First-principles data

DFT (r2SCAN) run on hexagonal Fe11Mn9Ge12 (P-62m), H_{i} finished: H–host binding energy for a single guest atom = -0.14 eV, H-induced change in net cell magnetic moment (one atom added) = -1.1 μ_B
DFT (r2SCAN) run on hexagonal TaHfB4 (P6/mmm), H_{i} finished: H–host binding energy for a single guest atom = -2.20 eV, lattice volume expansion due to a single hydrogen interstitial = 2.7 Å3, H-induced change in net cell magnetic moment (one atom added) = 0.00 μ_B
DFT (r2SCAN) run on orthorhombic SnPd, H_{i} finished: H–host binding energy for a single guest atom = -0.83 eV, lattice volume expansion due to a single hydrogen interstitial = 4.5 Å3, H-induced change in net cell magnetic moment (one atom added) = 0.00 μ_B
DFT (r2SCAN) run on monoclinic ZnRh2Ru3Si4 (C2/m), H_{i} (remark: in a cell of 20 atoms) finished: H–host binding energy for a single guest atom = -1.45 eV, lattice volume expansion due to a single hydrogen interstitial = 6.5 Å3
DFT (r2SCAN) run on Tm3Al5O12 garnet, H_{i} (remark: 4f moments left out) finished: H–host binding energy for a single guest atom = -3.13 eV, lattice volume expansion due to a single hydrogen interstitial = 2.6 Å3, H-induced change in net cell magnetic moment (one atom added) = 1 μ_B
DFT (r2SCAN) run on cubic Zn15Ni8Sc6 (Fm-3m), H_{i} finished: H–host binding energy for a single guest atom = 0.79 eV, lattice volume expansion due to a single hydrogen interstitial = -0.7 Å3, H-induced change in net cell magnetic moment (one atom added) = 0.00 μ_B
DFT (r2SCAN) run on hexagonal SnPt2Sb (P-6m2), H_{i} finished: H–host binding energy for a single guest atom = -1.02 eV, lattice volume expansion due to a single hydrogen interstitial = 8.8 Å3, H-induced change in net cell magnetic moment (one atom added) = 0.00 μ_B
DFT (r2SCAN) run on tetragonal Zn3Tc11W9Si37 (P4mm), H_{i} finished: H–host binding energy for a single guest atom = -1.60 eV
DFT (r2SCAN) run on PtBe (P213), interstitial H finished: H–host binding energy for a single guest atom = -0.73 eV, lattice volume expansion due to a single hydrogen interstitial = 3.1 Å3, H-induced change in net cell magnetic moment (one atom added) = 0.00 μ_B
DFT (r2SCAN) run on rhombohedral gadolinium metaborate (R3), H_{i} (remark: may include the filling of a band) finished: H–host binding energy for a single guest atom = -2.14 eV
BEEF-vdW run on hexagonal Pd2RhCa3Li3 (P-62m), H_{i} finished: H–host binding energy for a single guest atom = 0.50 eV, lattice volume expansion due to a single hydrogen interstitial = 3.5 Å3, H-induced change in net cell magnetic moment (one atom added) = 0.00 μ_B
DFT (r2SCAN) run on monoclinic SnBe2SiN4 (Pc), H_{i} finished: H–host binding energy for a single guest atom = -2.31 eV, lattice volume expansion due to a single hydrogen interstitial = 9.8 Å3, H-induced change in net cell magnetic moment (one atom added) = 0.94 μ_B